Computed values

r2SCAN run on ZrNi3B in Pm-3m finished: softest optical mode frequency at q = 0 (negative if unstable) = -107.4 cm-1
r2SCAN run on AlAs₄GaIn₂ in P4̄m2, #115 finished: softest optical mode frequency at q = 0 (negative if unstable) = 53.03 cm-1, Tr(κL)/3 at 300 K = 20.00 W/(m·K), in-plane (⊥ c) lattice thermal conductivity at 300 K = 21.88 W/(m·K), lattice thermal conductivity κL along c at 300 K = 16.25 W/(m·K), mean κ_lat of the monoisotopic crystal at T = 300 K = 20.08 W/(m·K)
SevenNet-l3i5 (machine-learned potential) run on L12 niobium trialuminide finished: softest optical mode frequency at q = 0 (negative if unstable) = 166.5 cm-1
PBEsol run on Ca₂F₆Hg in Immm, #71, (001)-plane biaxial strain: +2.4% finished: softest optical mode frequency at q = 0 (negative if unstable) = 83.27 cm-1, ε∞ (isotropic average) = 2.722, directionally averaged long-wavelength refractive index = 1.650
r2SCAN run on GeSi₆Sn in P4̄2m, #111, (001)-plane biaxial strain: +1.2% finished: softest optical mode frequency at q = 0 (negative if unstable) = 92.50 cm-1
LDA run on silicon carbide in Cmmm, #65, external pressure of 6 GPa finished: softest optical mode frequency at q = 0 (negative if unstable) = 222.2 cm-1
r2SCAN run on AgPdTi₂ in Fm3̄m, #225, using the Sc₂PdAg cell parameters finished: softest optical mode frequency at q = 0 (negative if unstable) = 12.64 cm-1
r2SCAN run on In3Al2P5 in I-4m2, +1% biaxial strain in the (001) plane finished: softest optical mode frequency at q = 0 (negative if unstable) = 59.73 cm-1, ε∞ (isotropic average) = 8.647, directionally averaged long-wavelength refractive index = 2.941